Relaxed structures from a DFT study of As on N's site next to Be on Ga's site in GaN (P63mc)

They can include metastable forms and reference structures, such as a clean host or a free molecule. Learned potentials proposed many of the starting structures, and made any amorphous part.

A periodic cell (AsBeGa149N149, charge +1), relaxed in DD-r2SCAN (18.4% exact exchange):
300
Lattice="15.8551 0 0 -7.9275 13.7309 0 0 0 15.4707" pbc="T T T"
Ga 0.002 1.801 0
Ga 3.185 1.805 0
Ga 12.686 1.837 0.003
Ga 9.512 1.856 0
Ga -1.6 4.522 0
Ga 1.607 4.463 0.008
Ga 7.92 4.591 0
Ga -3.148 7.316 0.006
Ga 3.06 7.31 0.014
Ga 6.315 7.32 0.008
Ga 9.512 7.321 0
Ga 7.948 10.07 0.002
Ga -6.331 12.803 0
Ga -3.17 12.842 0
Ga 0.042 12.825 0.013
Ga 6.365 12.834 0.006
Ga 3.182 12.881 0.017
Ga 0.021 7.025 0.103
Ga -1.648 10.209 0.088
Ga 4.892 10.191 0.075
Be 1.902 10.479 0.287
N 0.004 1.816 1.944
N 3.176 1.819 1.944
N 6.34 1.844 1.941
N 9.517 1.848 1.944
N 12.693 1.836 1.945
N -1.582 4.567 1.944
N 4.749 4.587 1.939
N 7.925 4.587 1.943
N 11.102 4.583 1.942
N -3.16 7.322 1.946
N 3.152 7.334 1.947
N 6.335 7.328 1.945
N 9.512 7.326 1.942
N -4.742 10.063 1.938
N 4.757 10.078 1.949
N 7.928 10.066 1.941
N 1.639 10.152 1.917
N -6.336 12.805 1.943
N -3.162 12.816 1.943
N 6.347 12.812 1.945
N 1.591 4.548 1.951
N 0.006 7.272 2.011
N -1.575 10.084 1.98
N 0.004 12.838 1.957
N 3.186 12.847 1.96
Ga 0.057 9.167 2.526
Ga 1.591 0.906 2.581
Ga 4.764 0.918 2.582
Ga 7.928 0.94 2.579
Ga 11.102 0.943 2.59
Ga 14.272 0.916 2.586
Ga 0 3.645 2.584
Ga 3.18 3.646 2.585
Ga 6.338 3.673 2.576
Ga 9.512 3.675 2.58
Ga 12.682 3.663 2.583
Ga -1.597 6.387 2.614
Ga 1.601 6.371 2.615
Ga 4.748 6.413 2.576
Ga 7.926 6.412 2.581
Ga 11.098 6.41 2.577
Ga -3.164 9.145 2.594
Ga 6.355 9.145 2.594
Ga 3.152 9.167 2.578
Ga 9.521 9.153 2.579
Ga -4.747 11.898 2.578
Ga -1.572 11.93 2.604
Ga 1.592 11.944 2.611
Ga 4.755 11.93 2.601
Ga 7.934 11.898 2.585
N 1.589 0.91 4.523
N 4.762 0.916 4.523
N 7.929 0.931 4.521
N 11.1 0.929 4.529
N 14.269 0.913 4.527
N 0 3.654 4.524
N 3.177 3.655 4.525
N 6.341 3.669 4.52
N 9.512 3.671 4.523
N 12.682 3.663 4.524
N -1.591 6.401 4.543
N 1.596 6.394 4.542
N 4.758 6.41 4.517
N 7.925 6.415 4.524
N 11.096 6.411 4.519
N -3.167 9.154 4.527
N 0.018 9.157 4.488
N 3.177 9.158 4.518
N 6.343 9.157 4.525
N 9.515 9.157 4.52
N -4.752 11.899 4.52
N -1.581 11.908 4.533
N 1.59 11.919 4.543
N 4.76 11.904 4.529
N 7.929 11.898 4.525
Ga 0.005 7.326 5.139
Ga -1.571 10.069 5.139
Ga 1.59 10.078 5.148
Ga 0.003 1.824 5.16
Ga 3.175 1.826 5.159
Ga 6.342 1.84 5.159
Ga 9.513 1.842 5.162
Ga 12.687 1.835 5.164
Ga -1.585 4.566 5.162
Ga 1.589 4.561 5.162
Ga 4.757 4.58 5.158
Ga 7.926 4.583 5.158
Ga 11.098 4.581 5.158
Ga -3.177 7.321 5.159
Ga 3.178 7.324 5.154
Ga 6.34 7.324 5.162
Ga 9.512 7.326 5.158
Ga -4.755 10.071 5.157
Ga 4.759 10.074 5.159
Ga 7.931 10.07 5.164
Ga -6.338 12.812 5.159
Ga -3.172 12.819 5.16
Ga 0 12.836 5.159
Ga 3.179 12.832 5.164
Ga 6.347 12.816 5.167
N 0.001 1.823 7.102
N 3.172 1.827 7.102
N 6.341 1.837 7.103
N 9.513 1.836 7.105
N 12.686 1.832 7.105
N -1.586 4.566 7.098
N 1.586 4.564 7.099
N 4.755 4.58 7.102
N 7.925 4.582 7.103
N 11.097 4.579 7.102
N -3.179 7.322 7.095
N 0 7.319 7.086
N 3.176 7.322 7.09
N 6.338 7.327 7.106
N 9.51 7.325 7.102
N -4.761 10.071 7.098
N -1.585 10.072 7.086
N 1.588 10.075 7.093
N 4.761 10.074 7.098
N 7.925 10.068 7.107
N -6.342 12.811 7.102
N -3.174 12.818 7.1
N -0.004 12.831 7.093
N 3.183 12.826 7.1
N 6.342 12.812 7.109
Ga 1.587 0.911 7.735
Ga 4.758 0.917 7.735
Ga 7.926 0.925 7.74
Ga 11.099 0.922 7.74
Ga 14.269 0.914 7.738
Ga -0.001 3.653 7.733
Ga 3.174 3.656 7.734
Ga 6.34 3.666 7.738
Ga 9.511 3.667 7.737
Ga 12.681 3.661 7.736
Ga -1.594 6.399 7.707
Ga 1.592 6.398 7.707
Ga 4.754 6.408 7.739
Ga 7.924 6.411 7.737
Ga 11.094 6.408 7.736
Ga -3.176 9.152 7.714
Ga -0.001 9.152 7.707
Ga 3.179 9.15 7.711
Ga 6.339 9.156 7.744
Ga 9.512 9.154 7.738
Ga -4.756 11.899 7.735
Ga -1.583 11.909 7.716
Ga 1.586 11.921 7.703
Ga 4.756 11.9 7.744
Ga 7.929 11.899 7.739
N -1.606 6.39 9.645
N 1.598 6.388 9.647
N 3.181 9.144 9.649
N 1.586 11.936 9.634
N 1.586 0.909 9.679
N 4.759 0.916 9.679
N 7.926 0.922 9.685
N 11.096 0.92 9.684
N 14.266 0.909 9.682
N -0.004 3.652 9.675
N 3.175 3.654 9.677
N 6.338 3.667 9.683
N 9.508 3.668 9.681
N 12.677 3.658 9.679
N 4.748 6.41 9.686
N 7.92 6.413 9.683
N 11.093 6.409 9.68
N -3.184 9.148 9.657
N -0.004 9.147 9.656
N 6.331 9.158 9.695
N 9.507 9.155 9.685
N -4.754 11.897 9.681
N -1.58 11.916 9.66
N 4.748 11.894 9.695
N 7.926 11.897 9.685
Ga -0.004 7.278 10.225
Ga -1.608 10.084 10.242
Ga 1.606 10.104 10.197
Ga 0 1.822 10.31
Ga 3.172 1.824 10.309
Ga 6.341 1.836 10.315
Ga 9.511 1.838 10.314
Ga 12.683 1.83 10.311
Ga -1.589 4.567 10.303
Ga 1.586 4.561 10.3
Ga 4.751 4.579 10.316
Ga 7.923 4.581 10.314
Ga 11.095 4.578 10.312
Ga -3.172 7.319 10.299
Ga 3.157 7.324 10.306
Ga 6.334 7.322 10.316
Ga 9.508 7.322 10.313
Ga -4.759 10.067 10.31
Ga 4.739 10.063 10.326
Ga 7.922 10.068 10.316
Ga -6.341 12.811 10.312
Ga -3.169 12.818 10.306
Ga 0.007 12.822 10.313
Ga 3.163 12.823 10.317
Ga 6.339 12.812 10.313
N 1.604 10.137 12.102
N 1.583 4.549 12.243
N -0.007 7.261 12.153
N -1.606 10.085 12.189
N 0 1.812 12.255
N 3.173 1.818 12.253
N 6.342 1.839 12.261
N 9.511 1.841 12.259
N 12.684 1.829 12.256
N -1.587 4.563 12.25
N 4.745 4.589 12.264
N 7.921 4.586 12.259
N 11.097 4.582 12.258
N -3.165 7.322 12.253
N 3.133 7.338 12.268
N 6.324 7.326 12.265
N 9.508 7.322 12.26
N -4.751 10.061 12.261
N 4.706 10.055 12.304
N 7.913 10.062 12.267
N -6.34 12.803 12.259
N -3.164 12.812 12.253
N 0.015 12.817 12.269
N 3.163 12.824 12.268
N 6.336 12.804 12.262
Ga 0.019 9.146 12.53
Ga 1.589 0.905 12.888
Ga 4.762 0.914 12.885
Ga 7.929 0.923 12.895
Ga 11.095 0.927 12.888
Ga 14.265 0.91 12.885
Ga -0.003 3.642 12.883
Ga 3.171 3.647 12.884
Ga 6.335 3.672 12.891
Ga 9.508 3.672 12.89
Ga 12.679 3.658 12.884
Ga -1.581 6.394 12.868
Ga 1.563 6.371 12.877
Ga 4.727 6.423 12.892
Ga 7.917 6.413 12.891
Ga 11.1 6.411 12.888
Ga -3.153 9.153 12.872
Ga 3.064 9.177 12.869
Ga 6.318 9.152 12.881
Ga 9.512 9.151 12.883
Ga -4.748 11.896 12.885
Ga -1.573 11.903 12.874
Ga 1.592 11.893 12.932
Ga 4.743 11.906 12.881
Ga 7.927 11.896 12.888
N 1.593 0.897 14.835
N 4.77 0.918 14.829
N 7.935 0.928 14.841
N 11.102 0.949 14.833
N 14.263 0.909 14.832
N -0.009 3.619 14.833
N 3.197 3.617 14.828
N 6.332 3.686 14.837
N 9.507 3.684 14.835
N 12.669 3.654 14.829
N 1.604 6.242 14.826
N -1.598 6.352 14.826
N 7.909 6.428 14.838
N 11.108 6.425 14.836
N 4.698 6.464 14.843
As 0.491 9.123 14.781
N -3.096 9.161 14.834
N 2.578 9.166 14.837
N 6.306 9.159 14.837
N 9.524 9.154 14.833
N -4.739 11.893 14.835
N -1.572 11.949 14.827
N 4.75 11.922 14.837
N 7.929 11.893 14.837
N 1.644 11.903 14.902
Ga 6.346 1.846 15.468
Ga 4.739 4.594 15.466
Ga 11.097 4.587 15.468
Ga -4.74 10.067 15.468

A periodic cell (AsBeGa149N149, net moment 1 μB), relaxed in DD-r2SCAN (18.4% exact exchange):
300
Lattice="15.8551 0 0 -7.9275 13.7309 0 0 0 15.4707" pbc="T T T"
Ga 6.337 1.831 -0.001
Ga 9.51 1.829 -0.001
Ga 12.692 1.836 0.008
Ga 3.146 1.878 0.004
Ga 4.768 4.585 0.001
Ga 7.916 4.579 0
Ga 11.052 4.585 0.003
Ga 0.028 7.279 0.004
Ga 3.184 7.33 0.001
Ga 6.346 7.326 0.001
Ga 9.504 7.327 0.001
Ga -3.204 7.378 0.005
Ga -4.757 10.07 0.002
Ga 1.583 10.066 -0.001
Ga 4.752 10.059 0
Ga 7.926 10.06 0.001
Ga -6.312 12.76 0.005
Ga 0 12.816 0
Ga 3.168 12.815 -0.001
Ga 6.325 12.772 0.003
Ga 0.033 1.579 0.109
Ga -1.788 4.732 0.109
Be 1.981 4.806 0.169
N 3.168 1.829 1.95
N 6.344 1.832 1.943
N 9.512 1.832 1.944
N 1.632 4.605 1.853
N 4.768 4.58 1.946
N 7.926 4.579 1.944
N 11.088 4.579 1.948
N -0.003 7.323 1.95
N 3.179 7.332 1.946
N 6.345 7.326 1.945
N 9.509 7.324 1.945
N -4.759 10.068 1.947
N -1.586 10.071 1.943
N 1.587 10.072 1.943
N 4.757 10.067 1.944
N 7.926 10.066 1.945
N -3.17 12.816 1.943
N 0.001 12.817 1.945
N 3.171 12.815 1.944
N 6.338 12.806 1.948
N 0.003 1.778 2.019
N 12.686 1.832 1.952
N -1.63 4.607 2.019
N -3.182 7.336 1.951
N -6.337 12.8 1.951
Ga 0.028 3.678 2.506
Ga 1.609 0.893 2.611
Ga 4.758 0.917 2.572
Ga 7.927 0.915 2.578
Ga 11.094 0.914 2.577
Ga 14.253 0.899 2.612
Ga 3.168 3.667 2.561
Ga 6.343 3.661 2.579
Ga 9.505 3.661 2.582
Ga 12.661 3.656 2.612
Ga -1.594 6.44 2.611
Ga 1.588 6.403 2.561
Ga 4.76 6.41 2.577
Ga 7.926 6.408 2.58
Ga 11.093 6.411 2.582
Ga -3.172 9.163 2.584
Ga 0.002 9.156 2.572
Ga 3.17 9.156 2.579
Ga 6.341 9.153 2.58
Ga 9.512 9.154 2.581
Ga -4.749 11.895 2.584
Ga -1.585 11.901 2.576
Ga 1.584 11.9 2.578
Ga 4.751 11.894 2.582
Ga 7.928 11.894 2.582
N 1.595 0.906 4.543
N 4.762 0.914 4.518
N 7.928 0.915 4.523
N 11.094 0.913 4.522
N 14.26 0.909 4.544
N 0.008 3.666 4.48
N 3.173 3.662 4.512
N 6.344 3.66 4.522
N 9.51 3.661 4.525
N 12.674 3.657 4.544
N -1.589 6.422 4.543
N 1.587 6.41 4.512
N 4.76 6.41 4.519
N 7.927 6.408 4.525
N 11.096 6.409 4.525
N -3.171 9.159 4.527
N 0.001 9.16 4.518
N 3.17 9.157 4.522
N 6.341 9.154 4.525
N 9.513 9.154 4.525
N -4.753 11.898 4.527
N -1.585 11.901 4.522
N 1.585 11.901 4.523
N 4.754 11.898 4.525
N 7.927 11.898 4.525
Ga 0.003 1.838 5.136
Ga 3.181 1.832 5.149
Ga -1.579 4.576 5.135
Ga 1.586 4.578 5.138
Ga 4.758 4.579 5.146
Ga 0.006 7.331 5.149
Ga 3.173 7.324 5.146
Ga 6.343 1.83 5.157
Ga 9.511 1.83 5.158
Ga 12.674 1.825 5.165
Ga 7.925 4.577 5.159
Ga 11.09 4.581 5.162
Ga -3.178 7.33 5.163
Ga 6.342 7.323 5.158
Ga 9.511 7.324 5.159
Ga -4.757 10.07 5.161
Ga -1.583 10.072 5.158
Ga 1.585 10.071 5.157
Ga 4.755 10.068 5.159
Ga 7.927 10.067 5.159
Ga -6.34 12.807 5.163
Ga -3.168 12.817 5.158
Ga 0 12.816 5.157
Ga 3.169 12.814 5.158
Ga 6.341 12.807 5.162
N 0.001 1.83 7.087
N 3.179 1.829 7.088
N 6.342 1.831 7.102
N 9.512 1.831 7.103
N 12.677 1.827 7.101
N -1.586 4.578 7.087
N 1.588 4.579 7.086
N 4.763 4.581 7.089
N 7.927 4.578 7.103
N 11.091 4.581 7.102
N -3.177 7.328 7.103
N 0.002 7.332 7.088
N 3.177 7.327 7.089
N 6.342 7.324 7.102
N 9.511 7.324 7.102
N -4.757 10.07 7.104
N -1.584 10.071 7.103
N 1.586 10.07 7.102
N 4.756 10.069 7.103
N 7.927 10.068 7.102
N -6.341 12.808 7.103
N -3.169 12.817 7.103
N 0 12.816 7.102
N 3.17 12.815 7.103
N 6.341 12.808 7.102
Ga 1.594 0.914 7.713
Ga 4.758 0.916 7.738
Ga 7.926 0.916 7.737
Ga 11.095 0.914 7.739
Ga 14.265 0.911 7.714
Ga 0.001 3.663 7.712
Ga 3.182 3.659 7.708
Ga 6.341 3.663 7.735
Ga 9.51 3.661 7.737
Ga 12.678 3.661 7.714
Ga -1.583 6.417 7.713
Ga 1.588 6.419 7.708
Ga 4.756 6.408 7.732
Ga 7.926 6.408 7.736
Ga 11.096 6.41 7.737
Ga -3.17 9.157 7.737
Ga 0.001 9.155 7.738
Ga 3.171 9.153 7.735
Ga 6.341 9.153 7.736
Ga 9.513 9.154 7.736
Ga -4.754 11.9 7.737
Ga -1.585 11.901 7.738
Ga 1.585 11.9 7.737
Ga 4.754 11.898 7.737
Ga 7.928 11.897 7.737
N 3.192 3.654 9.643
N 1.589 6.43 9.643
N 1.602 0.908 9.655
N 4.755 0.917 9.684
N 7.927 0.916 9.681
N 11.097 0.915 9.684
N 14.257 0.906 9.655
N 0.001 3.663 9.663
N 6.342 3.662 9.68
N 9.51 3.661 9.681
N 12.669 3.656 9.655
N -1.584 6.427 9.655
N 4.754 6.407 9.679
N 7.927 6.408 9.68
N 11.098 6.409 9.68
N -3.17 9.158 9.68
N 0.001 9.152 9.684
N 3.171 9.154 9.68
N 6.342 9.154 9.68
N 9.513 9.154 9.68
N -4.753 11.899 9.68
N -1.585 11.901 9.683
N 1.585 11.9 9.681
N 4.754 11.898 9.681
N 7.928 11.9 9.68
Ga 0.002 1.8 10.244
Ga -1.611 4.595 10.244
Ga 1.622 4.599 10.227
Ga 3.171 1.84 10.317
Ga 6.341 1.832 10.315
Ga 9.511 1.831 10.315
Ga 12.685 1.832 10.306
Ga 4.756 4.576 10.317
Ga 7.925 4.578 10.313
Ga 11.094 4.578 10.31
Ga -3.171 7.328 10.308
Ga 0.007 7.319 10.317
Ga 3.169 7.324 10.317
Ga 6.34 7.323 10.312
Ga 9.512 7.324 10.313
Ga -4.757 10.07 10.312
Ga -1.583 10.07 10.317
Ga 1.585 10.069 10.315
Ga 4.756 10.067 10.313
Ga 7.927 10.069 10.313
Ga -6.338 12.814 10.308
Ga -3.17 12.818 10.317
Ga 0 12.816 10.315
Ga 3.17 12.815 10.315
Ga 6.34 12.812 10.31
N 1.639 4.608 12.139
N 0.002 1.79 12.178
N -1.62 4.6 12.178
N 6.34 1.831 12.26
N 9.514 1.83 12.26
N 12.691 1.835 12.259
N 3.162 1.851 12.272
N 4.752 4.576 12.264
N 7.925 4.578 12.257
N 11.095 4.578 12.256
N -3.174 7.328 12.252
N 0.013 7.306 12.272
N 3.168 7.32 12.264
N 6.343 7.324 12.255
N 9.512 7.324 12.258
N -4.758 10.069 12.254
N -1.58 10.067 12.262
N 1.585 10.068 12.26
N 4.756 10.067 12.257
N 7.927 10.068 12.258
N -6.34 12.811 12.252
N -3.171 12.822 12.262
N 0.001 12.816 12.259
N 3.171 12.817 12.26
N 6.341 12.812 12.256
Ga 0.025 3.677 12.562
Ga 1.584 0.911 12.888
Ga 4.748 0.926 12.898
Ga 7.926 0.916 12.892
Ga 11.102 0.918 12.893
Ga 14.278 0.915 12.882
Ga 3.149 3.69 12.928
Ga 6.337 3.663 12.889
Ga 9.509 3.662 12.888
Ga 12.688 3.67 12.882
Ga -1.59 6.409 12.888
Ga 1.599 6.375 12.928
Ga 4.758 6.409 12.891
Ga 7.926 6.408 12.89
Ga 11.098 6.411 12.889
Ga 0.004 9.142 12.898
Ga 3.169 9.15 12.889
Ga -3.171 9.158 12.887
Ga 6.341 9.153 12.89
Ga 9.513 9.155 12.891
Ga -4.754 11.899 12.887
Ga -1.585 11.901 12.894
Ga 1.584 11.899 12.892
Ga 4.755 11.897 12.888
Ga 7.929 11.898 12.889
N 1.63 0.832 14.835
N 4.741 0.935 14.843
N 7.925 0.915 14.837
N 11.104 0.919 14.84
N 14.255 0.871 14.837
As 0.128 3.736 14.844
N 6.339 3.661 14.834
N 9.492 3.659 14.833
N 12.638 3.672 14.837
N 4.769 6.416 14.836
N 7.926 6.408 14.835
N 11.089 6.415 14.838
N -1.635 6.489 14.835
N 0.009 9.131 14.843
N -3.178 9.182 14.83
N 3.168 9.153 14.834
N 6.341 9.153 14.835
N 9.513 9.154 14.837
N -4.736 11.881 14.83
N -1.583 11.902 14.838
N 1.584 11.899 14.837
N 4.743 11.884 14.833
N 7.929 11.889 14.838
N 3.12 3.742 14.886
N 1.63 6.324 14.886
Ga -1.577 10.065 15.467
Ga -3.171 12.826 15.467

A periodic cell (AsBeGa149N149, charge -1), relaxed in DD-r2SCAN (18.4% exact exchange):
300
Lattice="15.8551 0 0 -7.9275 13.7309 0 0 0 15.4707" pbc="T T T"
Ga 3.172 1.827 0.003
Ga 6.341 1.835 0.002
Ga 9.512 1.835 0.002
Ga 12.681 1.827 0.003
Ga -1.59 4.561 0.023
Ga 1.589 4.561 0.023
Ga 4.758 4.579 0.001
Ga 7.927 4.58 0.002
Ga 11.096 4.579 0.001
Ga -3.191 7.334 0.018
Ga 3.19 7.333 0.018
Ga 6.347 7.329 0.003
Ga 9.507 7.329 0.003
Ga -6.342 12.814 -0.001
Ga -3.173 12.822 0.002
Ga -0.001 12.826 -0.001
Ga 3.172 12.822 0.002
Ga 6.34 12.814 -0.001
N -0.001 1.825 1.942
N 3.17 1.829 1.948
N 6.341 1.834 1.948
N 9.513 1.834 1.948
N 12.684 1.829 1.948
N 4.758 4.578 1.946
N 7.927 4.58 1.948
N 11.096 4.578 1.946
N -0.001 7.334 1.897
N 6.345 7.327 1.948
N 9.509 7.327 1.948
N -4.762 10.075 1.939
N -1.592 10.08 1.941
N 1.591 10.08 1.941
N 4.761 10.075 1.939
N 7.927 10.071 1.945
N -6.344 12.816 1.945
N -3.177 12.821 1.948
N -0.001 12.825 1.945
N 3.175 12.821 1.948
N 6.342 12.816 1.945
N -1.587 4.566 1.961
N 1.585 4.566 1.961
N -3.184 7.33 1.958
N 3.182 7.33 1.958
Ga -1.579 6.417 2.548
Ga 1.577 6.417 2.548
Ga -0.001 9.158 2.548
Ga 1.585 0.914 2.579
Ga 4.756 0.916 2.582
Ga 7.927 0.918 2.581
Ga 11.098 0.916 2.582
Ga 14.269 0.914 2.579
Ga -0.001 3.652 2.58
Ga 3.175 3.659 2.58
Ga 6.342 3.663 2.58
Ga 9.512 3.663 2.58
Ga 12.678 3.659 2.58
Ga 4.761 6.409 2.58
Ga 7.927 6.411 2.581
Ga 11.093 6.409 2.58
Ga -3.173 9.165 2.568
Ga 3.172 9.165 2.568
Ga 6.34 9.159 2.578
Ga 9.513 9.159 2.578
Ga -4.758 11.901 2.578
Ga -1.586 11.906 2.57
Ga 1.585 11.906 2.57
Ga 4.756 11.901 2.578
Ga 7.927 11.901 2.578
N 1.585 0.914 4.524
N 4.757 0.916 4.526
N 7.927 0.919 4.525
N 11.097 0.916 4.526
N 14.269 0.914 4.524
N -0.001 3.652 4.518
N 3.178 3.657 4.521
N 6.343 3.662 4.524
N 9.511 3.662 4.524
N 12.676 3.657 4.521
N -1.588 6.408 4.502
N 1.586 6.408 4.502
N 4.762 6.406 4.521
N 7.927 6.409 4.525
N 11.091 6.406 4.521
N -3.178 9.16 4.509
N -0.001 9.159 4.502
N 3.177 9.16 4.509
N 6.341 9.157 4.525
N 9.512 9.157 4.525
N -4.757 11.901 4.525
N -1.586 11.91 4.514
N 1.585 11.91 4.514
N 4.756 11.901 4.525
N 7.927 11.901 4.525
Ga -1.587 4.573 5.132
Ga 1.586 4.573 5.132
Ga -3.176 7.33 5.133
Ga -0.001 7.326 5.128
Ga 3.174 7.33 5.133
Ga -1.591 10.076 5.13
Ga 1.59 10.076 5.13
Ga -0.001 1.827 5.16
Ga 3.171 1.829 5.159
Ga 6.342 1.832 5.159
Ga 9.512 1.832 5.159
Ga 12.683 1.829 5.159
Ga 4.757 4.578 5.157
Ga 7.927 4.578 5.158
Ga 11.096 4.578 5.157
Ga 6.342 7.326 5.158
Ga 9.512 7.326 5.158
Ga -4.755 10.07 5.161
Ga 4.754 10.07 5.161
Ga 7.927 10.07 5.16
Ga -6.342 12.814 5.159
Ga -3.17 12.815 5.159
Ga -0.001 12.816 5.157
Ga 3.168 12.815 5.159
Ga 6.34 12.814 5.16
N -0.001 1.826 7.104
N 3.171 1.826 7.101
N 6.342 1.832 7.102
N 9.512 1.832 7.102
N 12.682 1.826 7.102
N -1.589 4.559 7.071
N 1.587 4.559 7.071
N 4.757 4.577 7.099
N 7.927 4.578 7.102
N 11.097 4.577 7.099
N -3.186 7.333 7.073
N -0.001 7.322 7.074
N 3.184 7.333 7.073
N 6.344 7.326 7.101
N 9.51 7.326 7.101
N -4.754 10.068 7.106
N -1.6 10.081 7.065
N 1.599 10.081 7.065
N 4.753 10.068 7.106
N 7.927 10.069 7.105
N -6.342 12.813 7.104
N -3.171 12.815 7.102
N -0.001 12.814 7.101
N 3.169 12.815 7.102
N 6.341 12.813 7.104
Ga 1.586 0.913 7.738
Ga 4.758 0.912 7.737
Ga 7.927 0.913 7.736
Ga 11.096 0.912 7.737
Ga 14.268 0.913 7.738
Ga -0.001 3.663 7.727
Ga 3.171 3.658 7.731
Ga 6.341 3.662 7.737
Ga 9.512 3.662 7.737
Ga 12.682 3.658 7.731
Ga -1.609 6.394 7.668
Ga 1.608 6.394 7.668
Ga 4.756 6.411 7.731
Ga 7.927 6.409 7.735
Ga 11.098 6.411 7.731
Ga -3.16 9.156 7.742
Ga -0.001 9.186 7.666
Ga 3.158 9.156 7.742
Ga 6.338 9.156 7.74
Ga 9.516 9.156 7.74
Ga -4.754 11.898 7.74
Ga -1.585 11.895 7.743
Ga 1.584 11.895 7.743
Ga 4.753 11.898 7.74
Ga 7.927 11.899 7.739
N -1.628 6.377 9.588
N 1.626 6.377 9.588
N -0.001 9.199 9.57
N 1.585 0.913 9.682
N 4.76 0.912 9.678
N 7.927 0.919 9.678
N 11.094 0.912 9.678
N 14.269 0.913 9.682
N -0.001 3.663 9.676
N 3.176 3.654 9.674
N 6.343 3.662 9.679
N 9.511 3.662 9.679
N 12.678 3.654 9.674
N 4.76 6.407 9.673
N 7.927 6.408 9.677
N 11.093 6.407 9.673
N -3.149 9.154 9.691
N 3.147 9.154 9.691
N 6.336 9.157 9.684
N 9.518 9.157 9.684
N -4.754 11.897 9.683
N -1.583 11.896 9.684
N 1.582 11.896 9.684
N 4.753 11.897 9.683
N 7.927 11.899 9.682
Ga -0.001 7.321 10.049
Ga -0.001 1.833 10.316
Ga 3.174 1.825 10.312
Ga 6.342 1.83 10.314
Ga 9.512 1.83 10.314
Ga 12.679 1.825 10.312
Ga -1.592 4.581 10.307
Ga 1.59 4.581 10.307
Ga 4.756 4.578 10.312
Ga 7.927 4.579 10.313
Ga 11.098 4.578 10.312
Ga -3.165 7.316 10.313
Ga 3.163 7.316 10.313
Ga 6.341 7.324 10.311
Ga 9.512 7.324 10.311
Ga -4.738 10.063 10.324
Ga 4.737 10.063 10.324
Ga 7.927 10.068 10.318
Ga -6.34 12.811 10.317
Ga -3.164 12.81 10.317
Ga -0.001 12.816 10.319
Ga 3.162 12.81 10.317
Ga 6.338 12.811 10.317
Ga -1.544 10.06 10.367
Ga 1.543 10.06 10.367
N -0.001 1.825 12.261
N 3.181 1.805 12.255
N 6.341 1.837 12.259
N 9.513 1.837 12.259
N 12.673 1.805 12.255
N -1.63 4.508 12.253
N 1.628 4.508 12.253
N 4.767 4.572 12.26
N 7.927 4.58 12.259
N 11.086 4.572 12.26
N -3.254 7.315 12.256
N 3.253 7.315 12.256
N 6.365 7.33 12.254
N 9.489 7.33 12.254
As -0.001 7.519 12.294
N -4.733 10.064 12.266
N -1.518 10.114 12.308
N 1.517 10.114 12.308
N 4.732 10.064 12.266
N 7.927 10.069 12.261
N -6.342 12.809 12.26
N -3.176 12.826 12.257
N -0.001 12.847 12.261
N 3.175 12.826 12.257
N 6.34 12.809 12.26
Ga 1.586 0.909 12.89
Ga 4.763 0.909 12.894
Ga 7.927 0.927 12.894
Ga 11.091 0.909 12.894
Ga 14.267 0.909 12.89
Ga 3.2 3.62 12.894
Ga 12.653 3.62 12.894
Ga -0.001 3.666 12.89
Ga 6.347 3.661 12.893
Ga 9.506 3.661 12.893
Ga 4.804 6.409 12.895
Ga 7.927 6.411 12.894
Ga 11.05 6.409 12.895
Ga -3.098 9.158 12.89
Ga 3.096 9.158 12.89
Ga 6.329 9.159 12.889
Ga 9.525 9.159 12.889
Ga -4.748 11.895 12.89
Ga -1.584 11.919 12.895
Ga 1.583 11.919 12.895
Ga 4.747 11.895 12.89
Ga 7.927 11.898 12.892
Ga -1.765 6.3 12.964
Ga 1.764 6.3 12.964
Be -0.001 9.501 13.019
N 1.586 0.914 14.837
N 4.757 0.921 14.84
N 7.927 0.929 14.84
N 11.097 0.921 14.84
N 14.268 0.914 14.837
N -0.001 3.661 14.84
N 3.178 3.653 14.842
N 6.344 3.664 14.839
N 9.51 3.664 14.839
N 12.676 3.653 14.842
N 4.771 6.408 14.842
N 7.927 6.409 14.84
N 11.083 6.408 14.842
N -3.168 9.156 14.842
N -0.001 9.233 14.79
N 3.167 9.156 14.842
N 6.341 9.157 14.836
N 9.512 9.157 14.836
N -4.757 11.905 14.837
N -1.592 11.928 14.846
N 1.59 11.928 14.846
N 4.756 11.905 14.837
N 7.927 11.902 14.838
N -1.631 6.382 14.9
N 1.63 6.382 14.9
Ga -0.001 7.374 15.374
Ga -0.001 1.828 15.466
Ga -4.751 10.071 15.461
Ga -1.571 10.082 15.453
Ga 1.57 10.082 15.453
Ga 4.749 10.071 15.461
Ga 7.927 10.071 15.468
